Formula  Case  Functional  Remark  Oxygen-17 isotropic hyperfine coupling (HFC) [MHz]  Principal ¹⁷O hyperfine coupling constant of smallest magnitude [MHz]  Oxygen-17 principal hyperfine parameter A of intermediate magnitude [MHz]  Largest-magnitude principal value of the ¹⁷O hyperfine tensor [MHz]
non-crystalline In-Zn oxide of metal composition In:Zn = 1:3  O atom (neighbours Zn at 1.94 Å (which has 4 O), Zn at 1.98 Å (4 O), Zn at 2.08 Å (4 O), In at 2.13 Å (3 O); 4.25 Å from the defect) at an O vacancy holding one H (charge 0; as H on metal; the missing O was bonded to 2 In and 2 Zn; nearest metals Zn at 2.0 Å, In at 2.1 Å, In at 2.4 Å, Zn at 3.0 Å and Zn at 3.1 Å)  LAK on r2SCAN geometries  not checked against measurements; a learned potential made the glass; this form is never the stable one in HSE06  -40.1  -28.3  -28.4  -63.7
amorphous In-Ga-Zn oxide (In:Ga:Zn = 5:1:6)  O atom (neighbours Zn at 1.95 Å (which has 4 O), Zn at 1.98 Å (4 O), Zn at 2.04 Å (5 O), In at 2.21 Å (4 O); 3.39 Å from the defect) at an O vacancy (charge +1; the missing O was bonded to 1 In, 1 Ga and 2 Zn; nearest metals Ga at 1.9 Å, In at 2.0 Å, Zn at 2.0 Å, Zn at 2.8 Å and Zn at 2.9 Å)  LAK on r2SCAN geometries  not checked against measurements; a learned potential made the glass; it may ionize in a larger cell; this form is never the stable one in HSE06  -40.3  -31.9  -32.3  -56.7
InGaZnO<sub>4</sub> (amorphous, low density, 4.75 g/cm³)  O atom (neighbours Ga at 1.80 Å (which has 4 O), Ga at 1.92 Å (4 O), In at 2.24 Å (4 O); 1.96 Å from the defect) at an O vacancy (charge +1; the missing O was bonded to 1 In and 2 Ga; nearest metals In at 1.7 Å, Ga at 1.8 Å, Ga at 2.3 Å, Ga at 3.2 Å and Ga at 3.6 Å)  r²SCAN  not checked against measurements; a learned potential made the glass; this form is never the stable one in HSE06  -51.6  -43.4  -43.8  -67.7
non-crystalline In-Ga oxide of metal composition In:Ga = 1:1  O atom (neighbours Ga at 1.89 Å (which has 5 O), In at 2.13 Å (5 O), In at 2.21 Å (6 O); 2.94 Å from the defect) at an O vacancy (charge +1; the missing O was bonded to 3 In and 1 Ga; nearest metals Ga at 1.8 Å, In at 2.3 Å, In at 2.6 Å, In at 2.7 Å and Ga at 3.6 Å)  r²SCAN  not checked against measurements; a learned potential made the glass; this form is never the stable one in HSE06  -53.9  -43.2  -44.2  -74.5
amorphous InGaZnO_x (In/Ga/Zn molar ratio 3/2/1)  O atom (neighbours In at 2.11 Å (which has 6 O), In at 2.15 Å (5 O), In at 2.19 Å (6 O), Zn at 2.20 Å (5 O); 3.28 Å from the defect) at an O vacancy (charge +1; the missing O was bonded to 2 In and 2 Ga; nearest metals In at 2.1 Å, Ga at 2.3 Å, In at 2.3 Å, Ga at 2.4 Å and In at 3.0 Å)  LAK on r2SCAN geometries  not checked against measurements; a learned potential made the glass; it may ionize in a larger cell; this form is never the stable one in HSE06  -69.3  -62.3  -62.6  -83.0
amorphous Ga-Zn oxide (Ga:Zn = 5:1)  O atom (neighbours Ga at 1.87 Å (which has 4 O), Ga at 1.91 Å (4 O), Ga at 2.07 Å (5 O); H at 2.00 Å; 2.0 Å from the defect) at interstitial H (charge 0; as H on metal; nearest metals Ga at 2.0 Å, Ga at 2.1 Å, Ga at 2.3 Å, Ga at 2.5 Å and Ga at 3.0 Å)  HSE06 on r2SCAN geometries  a learned potential made the glass; this form is never the stable one in HSE06  -55.0  -27.0  -28.0  -111
amorphous InGaZnO_x (In/Ga/Zn molar ratio 1/3/2)  O atom (neighbours Ga at 1.86 Å (which has 4 O), Zn at 1.94 Å (4 O), Zn at 1.94 Å (4 O), In at 2.40 Å (4 O); 3.21 Å from the defect) at an O vacancy holding one H (charge 0; as H on metal; the missing O was bonded to 2 In and 1 Ga; nearest metals In at 1.7 Å, In at 2.0 Å, Ga at 2.2 Å, Zn at 3.4 Å and Zn at 3.5 Å)  HSE06 on r2SCAN geometries  not checked against measurements; a learned potential made the glass; this form is never the stable one in HSE06  -64.9  -53.9  -54.0  -86.7
amorphous InGaZnO_x (In/Ga/Zn molar ratio 1/1/4)  O atom (neighbours Zn at 1.95 Å (which has 4 O), Zn at 1.98 Å (5 O), Zn at 2.03 Å (5 O), Zn at 2.12 Å (4 O); 2.5 Å from the defect) at interstitial H (charge 0; as H on metal; nearest metals Zn at 1.7 Å, Zn at 2.0 Å, Zn at 3.0 Å, Zn at 3.2 Å and In at 3.3 Å)  r²SCAN  a learned potential made the glass; the structure isn't a minimum in HSE06; this form is never the stable one in HSE06  -36.2  -8.8  -8.9  -90.8